DFT results

V8WGe [P2/m], (10-2) surface
functional: r2SCAN
surface energy: 2.75 J/m²

TiMnGe [P-62m], (0001) surface
functional: r2SCAN
surface energy: 1.95 J/m²